Calculated properties

Crystal & Symmetry & Theory & Mean bond length at the Hg site for 3-fold coordination [Å] \\
\hline
ordered Cs0.25K0.75HgSb & P2/m & DFT (PBE) & 2.841 \\